Simulation summary

WC gives the Fe_Cu defect in CuMg3Y2 [#166] (1 out of 4) an electronic DOS in a window of about ±0.4 eV centered on the Fermi energy of 1.050 states/eV per atom, a spin polarisation near the Fermi level of -12.34 % and a maximum local spin moment of 2.823 μB. vdW-DF3-opt1 gives the neutral V_N defect (site 1 of 3) in Al5As3BN3 [#156] (48-atom host supercell) an electronic DOS in a window of about ±0.4 eV centered on the Fermi energy of 0.136 states/eV per atom. LDA predicts that RuRh2Pd [P4/mmm] has an electronic DOS in a window of about ±0.4 eV centered on the Fermi energy of 1.149 states/eV per atom. PBEsol gives the neutral Ar_i defect in F6NbZn [#149] (24-atom host supercell) an electronic DOS in a window of about ±0.4 eV centered on the Fermi energy of 0.690 states/eV per atom. HSE06 gives Ta substituting for Hf in HfCrSi [Pnma] (1 in 8) an electronic DOS in a window of about ±0.4 eV centered on the Fermi energy of 0.352 states/eV per atom. r2SCAN+SOC predicts that the Ta_Pd defect in B2 AlPd (1 out of 16) has an electronic DOS in a window of about ±0.4 eV centered on the Fermi energy of 0.342 states/eV per atom. r2SCAN predicts that I substituting for Se (site 1 of 2) in Pd5Se4 [P21/c] (1 in 16) has an electronic DOS in a window of about ±0.4 eV centered on the Fermi energy of 0.444 states/eV per atom. HSE06 predicts that Bi3S4SbSc8 [#42] has an electronic DOS in a window of about ±0.4 eV centered on the Fermi energy of 0.392 states/eV per atom and a formation energy referenced to the Pmmn phases of Sc2SbS and Sc2BiS of 1.275 meV per atom. rev-vdW-DF2 gives a neutral S vacancy (next to 1 Pt and 2 Sn) in TiSn2PtS8 [P2/m] (24-atom cell) an electronic DOS in a window of about ±0.4 eV centered on the Fermi energy of 0.226 states/eV per atom. r2SCAN predicts that the As_N defect in AuMgNNi2 [#123] (x_As = 16.7%) has an electronic DOS in a window of about ±0.4 eV centered on the Fermi energy of 0.544 states/eV per atom. rev-vdW-DF2 gives WMo3N2 [P-4m2] an electronic DOS in a window of about ±0.4 eV centered on the Fermi energy of 0.608 states/eV per atom. LDA gives the neutral Al_Mg defect (next to 1 Al, 3 Mg and 12 Zn) in AlMg3Zn8 [#8] (36-atom host supercell) an electronic DOS in a window of about ±0.4 eV centered on the Fermi energy of 0.296 states/eV per atom. PBEsol predicts that the Mo_La defect in Cu2La2O5 [#55] (1 out of 8) has an electronic DOS in a window of about ±0.4 eV centered on the Fermi energy of 0.249 states/eV per atom. LDA gives the Ru_Co defect in CoRhW2 [#139] (1 out of 8) an electronic DOS in a window of about ±0.4 eV centered on the Fermi energy of 0.652 states/eV per atom. rVV10 predicts that the As_Te defect (site 2 of 2) in Pt5Se6Te4 [#164] (1 out of 12) has an electronic DOS in a window of about ±0.4 eV centered on the Fermi energy of 0.379 states/eV per atom. BLYP gives Ti6CuRhPt4 [I4/mmm] an electronic DOS in a window of about ±0.4 eV centered on the Fermi energy of 1.089 states/eV per atom. LDA gives Zr8C3N5 [Cm] an electronic DOS in a window of about ±0.4 eV centered on the Fermi energy of 0.263 states/eV per atom. r2SCAN predicts that N substituting for O (next to 1 Co and 1 Mn) in Sr2LaCoMnO7 [I4mm] (1 in 28) has an electronic DOS in a window of about ±0.4 eV centered on the Fermi energy of 0.144 states/eV per atom, a spin polarisation near the Fermi level of 21.15 % and a maximum local spin moment of 3.013 μB. PBEsol gives a neutral Sn-on-La antisite (6-fold site) in La5Ga2Sn [I4/mcm] (32-atom cell) an electronic DOS in a window of about ±0.4 eV centered on the Fermi energy of 0.992 states/eV per atom. LAK gives MgSc2Sn2 [P4/mbm] an electronic DOS in a window of about ±0.4 eV centered on the Fermi energy of 0.460 states/eV per atom. PBEsol gives Cu substituting for Fe (site 2 of 3) in Fe3Co [C2/m] (1 in 24) an electronic DOS in a window of about ±0.4 eV centered on the Fermi energy of 0.782 states/eV per atom, a spin polarisation near the Fermi level of -0.73 %, a net magnetic moment of the simulation cell (spin only) of 69.39 μB and a maximum local spin moment of 2.587 μB. HSEsol predicts that Ag2AlSc4Zn [#166] has an electronic DOS in a window of about ±0.4 eV centered on the Fermi energy of 0.552 states/eV per atom. TASK predicts that the Si_Ge defect (8-fold site) in Ge3Sr5 [#140] (1 out of 12) has an electronic DOS in a window of about ±0.4 eV centered on the Fermi energy of 0.239 states/eV per atom. SOGGA predicts that a neutral Zr interstitial in HfZr3N2 [P-3m1] (36-atom cell) has an electronic DOS in a window of about ±0.4 eV centered on the Fermi energy of 0.682 states/eV per atom.